First-principles data

Ba1 Ge1 Mn1 (P4/nmm, no. 129) by r2SCAN -> average QTAIM atomic volume of Ba 31.0 Å3, average QTAIM atomic volume of Mn 16.0 Å3, average QTAIM atomic volume of Ge 33.7 Å3
Cu2NiGeS4 (C2) by r2SCAN -> average nickel spin moment with its induced spin polarisation included 1.88 Bohr magnetons
Ga1 S5 Sc6 (C2/m, no. 12) by r2SCAN -> L* value 73, redness (a*) -3, CIELAB b* (+ yellow, − blue) 7, colour coordinate C* (CIELAB) 8
F6 Li2 Zr1 (C2/c, no. 15) by r2SCAN -> electron effective mass at 13° from the normal to the bc plane 7.6 m_0, m<sub>e</sub>* along b 15 m_0, m<sub>e</sub>* at 13° from c 16 m_0